First-principles data

Calculations on BaCaBi4O8 (space group #160) with r2SCAN shifted to the HSE06 gap yield a calculated energy difference ΔE (absorption onset minus band gap) of 0.52 eV, an absorption threshold for vertical transitions at α = 10 μm⁻¹ of 3.48 eV, a 589 nm absorption coefficient due to k-conserving transitions of 0.00 per μm and an ideal solar cell efficiency for a 0.5 μm thick absorber with direct absorption only of 7.6 %.

Calculations on BaLaAgTe3 (space group P21/m) with r2SCAN+rVV10 shifted to the HSE06 gap yield a calculated energy difference ΔE (absorption onset minus band gap) of 0.81 eV, an absorption threshold for vertical transitions at α = 10 μm⁻¹ of 2.74 eV, a 589 nm absorption coefficient due to k-conserving transitions of 0.88 per μm and an ideal solar cell efficiency for a 0.5 μm thick absorber with direct absorption only of 14.2 %.

Calculations on NiAlW2O8 (space group #1) with r2SCAN+U shifted to the HSE06 gap yield a calculated energy difference ΔE (absorption onset minus band gap) of 0.05 eV, an absorption threshold for vertical transitions at α = 10 μm⁻¹ of 3.34 eV, a 589 nm absorption coefficient due to k-conserving transitions of 3.5 per μm and an ideal solar cell efficiency for a 0.5 μm thick absorber with direct absorption only of 28.8 %.

Calculations on Na2TlAgCl6 (space group #146) with r2SCAN+rVV10 shifted to the HSE06 gap yield a calculated energy difference ΔE (absorption onset minus band gap) of 0.20 eV, an absorption threshold for vertical transitions at α = 10 μm⁻¹ of 2.67 eV, a 589 nm absorption coefficient due to k-conserving transitions of 0.45 per μm and an ideal solar cell efficiency for a 0.5 μm thick absorber with direct absorption only of 17.6 %.

Calculations on BaCaHgP2 (space group #36) with r2SCAN+rVV10 shifted to the HSE06 gap yield a calculated energy difference ΔE (absorption onset minus band gap) of 0.25 eV, an absorption threshold for vertical transitions at α = 10 μm⁻¹ of 2.19 eV, a 589 nm absorption coefficient due to k-conserving transitions of 9.3 per μm and an ideal solar cell efficiency for a 0.5 μm thick absorber with direct absorption only of 26.3 %.

With r2SCAN shifted to the HSE06 gap, we obtain for MgNb2Rh3Bi3 (space group #9) a calculated energy difference ΔE (absorption onset minus band gap) of 0.22 eV, an absorption threshold for vertical transitions at α = 10 μm⁻¹ of 1.73 eV, a 589 nm absorption coefficient due to k-conserving transitions of 31 per μm and an ideal solar cell efficiency for a 0.5 μm thick absorber with direct absorption only of 27.1 %.

With r2SCAN shifted to the HSE06 gap, we obtain for PtSi3As2 (space group #1) a calculated energy difference ΔE (absorption onset minus band gap) of 0.54 eV, an absorption threshold for vertical transitions at α = 10 μm⁻¹ of 1.65 eV, a 589 nm absorption coefficient due to k-conserving transitions of 26 per μm and an ideal solar cell efficiency for a 0.5 μm thick absorber with direct absorption only of 15.6 %.

With r2SCAN+rVV10 shifted to the HSE06 gap, we obtain for K3Y3TiSe8 (space group R-3m) a calculated energy difference ΔE (absorption onset minus band gap) of 0.07 eV, an absorption threshold for vertical transitions at α = 10 μm⁻¹ of 2.31 eV, a 589 nm absorption coefficient due to k-conserving transitions of 7.5 per μm and an ideal solar cell efficiency for a 0.5 μm thick absorber with direct absorption only of 25.3 %.